At the r²SCAN level, Y<sub>2</sub>FeAu intermetallic (P4/mmm) (+1.5% biaxial strain parallel to (001), zero out-of-plane strain) shows an electronic density of states near the Fermi level (within about 0.2 eV) of 0.944 states/eV per atom, an avg. Fermi velocity v<sub>F</sub> of 3.608 10⁵ m/s, a spin polarization near the Fermi level of -29.47 % and a largest atomic spin magnetic moment of 2.753 μB.

According to optPBE-vdW, CaCu intermetallic (P6<sub>3</sub>/mmc) (lattice fixed to that of SrCu) has an electronic density of states near the Fermi level (within about 0.2 eV) of 0.605 states/eV per atom.

At the r²SCAN level, YPt2B2C (I4/mmm) (+1% uniaxial strain along [001]) shows an electronic density of states near the Fermi level (within about 0.2 eV) of 0.344 states/eV per atom, a strain energy per atom of 1.260 meV per atom and a uniaxial stress (tension positive) of 3.169 GPa.

At the r²SCAN level, the hafnium zirconium iridium boride HfZrIr<sub>6</sub>B (F-43m) shows an electronic density of states near the Fermi level (within about 0.2 eV) of 0.366 states/eV per atom.

At the EV93 level, Ti<sub>2</sub>NiAl<sub>2</sub> intermetallic (R3m) shows an electronic density of states near the Fermi level (within about 0.2 eV) of 0.809 states/eV per atom.

According to LDA, Hf<sub>3</sub>S<sub>2</sub>SeTe<sub>3</sub> (R3) has an electronic density of states near the Fermi level (within about 0.2 eV) of 0.198 states/eV per atom.

According to SOGGA11, TiCuPtAl intermetallic (F-43m) has an electronic density of states near the Fermi level (within about 0.2 eV) of 0.426 states/eV per atom and an avg. Fermi velocity v<sub>F</sub> of 2.634 10⁵ m/s.

At the PBEsol level, B2 MnPd (Pm-3m) (-2% biaxial strain in the (111) plane) (remark: not the ground state) shows an electronic density of states near the Fermi level (within about 0.2 eV) of 0.600 states/eV per atom, a spin polarization near the Fermi level of -56.75 %, a largest atomic spin magnetic moment of 3.897 μB, a strain energy per atom of 11.80 meV per atom and a mean in-plane stress (negative in compression) of -6.637 GPa. Experimentally, unstrained MnPd (CuAuI type, P4/mmm) has an ordered moment of 4.4 μB (for Mn, 298 K, neutron diffraction).

At the PBEsol+SOC level, TiSi3VC5 (P3m1) shows an electronic density of states near the Fermi level (within about 0.2 eV) of 0.344 states/eV per atom.

At the PBEsol level, Pt3Te2 (R32) shows an electronic density of states near the Fermi level (within about 0.2 eV) of 0.311 states/eV per atom.

At the r²SCAN level, Ga<sub>4</sub>AlN<sub>2</sub>As<sub>3</sub> (R3m) (+2% biaxial strain parallel to (0001), zero out-of-plane strain) shows an electronic density of states near the Fermi level (within about 0.2 eV) of 0.062 states/eV per atom, a strain energy per atom of 9.280 meV per atom and a mean in-plane stress (negative in compression) of 4.045 GPa.

At the r²SCAN level, the nickel sulfide Ni<sub>2</sub>S<sub>3</sub> (R-3) shows an electronic density of states near the Fermi level (within about 0.2 eV) of 0.605 states/eV per atom.

At the r²SCAN level, the strontium calcium gold silicide SrCaAu<sub>2</sub>Si<sub>2</sub> (P-3m1) shows an electronic density of states near the Fermi level (within about 0.2 eV) of 0.624 states/eV per atom.

According to r2SCAN+rVV10, hcp Cr (P6<sub>3</sub>/mmc) has an electronic density of states near the Fermi level (within about 0.2 eV) of 1.244 states/eV per atom, an avg. Fermi velocity v<sub>F</sub> of 3.666 10⁵ m/s and an energy relative to bcc of 471.9 meV per atom.

At the AM05 level, Ti3Sn5 (Pmmm) shows an electronic density of states near the Fermi level (within about 0.2 eV) of 0.645 states/eV per atom.

According to r²SCAN, MoRu<sub>3</sub>Ni<sub>2</sub> intermetallic (Amm2) (+1% [100] uniaxial strain) has an electronic density of states near the Fermi level (within about 0.2 eV) of 1.011 states/eV per atom, a strain energy per atom of 1.669 meV per atom and a uniaxial stress (tension positive) of 4.158 GPa.

According to r²SCAN, Y<sub>4</sub>AuZn intermetallic (P4/mmm) (-1.2% (001) biaxial strain) has an electronic density of states near the Fermi level (within about 0.2 eV) of 1.279 states/eV per atom, a strain energy per atom of 2.396 meV per atom and a mean in-plane stress (negative in compression) of -1.201 GPa.

At the HSE06 level, LaCoIr intermetallic (Imma) shows an electronic density of states near the Fermi level (within about 0.2 eV) of 0.371 states/eV per atom.

According to HSE03, In<sub>3</sub>AlN<sub>2</sub>Sb<sub>2</sub> (Pmm2) has an electronic density of states near the Fermi level (within about 0.2 eV) of 0.230 states/eV per atom.

At the r²SCAN level, Hf<sub>2</sub>TiRu intermetallic (P4/mmm) (+1.5% (001) biaxial strain) shows an electronic density of states near the Fermi level (within about 0.2 eV) of 1.250 states/eV per atom, an avg. Fermi velocity v<sub>F</sub> of 2.956 10⁵ m/s and a mean in-plane stress (negative in compression) of 3.722 GPa.

According to PBEsol, C54 TiSi2 (Fddd) has an electronic density of states near the Fermi level (within about 0.2 eV) of 0.365 states/eV per atom.

At the r²SCAN level, Ni<sub>2</sub>Cu<sub>4</sub>Al intermetallic (R3m) shows an electronic density of states near the Fermi level (within about 0.2 eV) of 0.600 states/eV per atom and a largest atomic spin magnetic moment of 0.472 μB.

According to AM05, the barium lanthanum oxide BaLa<sub>2</sub>O<sub>2</sub> (I4/mmm) (+1% (110) biaxial strain) (remark: doubtful: it relaxed to a cell whose proportions differ from the given one's by over 8%) has an electronic density of states near the Fermi level (within about 0.2 eV) of 1.135 states/eV per atom, a strain energy per atom of 0.651 meV per atom and a mean in-plane stress (negative in compression) of 0.554 GPa.

According to MS1, Ga4S4SeTe (C2/m) has an electronic density of states near the Fermi level (within about 0.2 eV) of 0.402 states/eV per atom.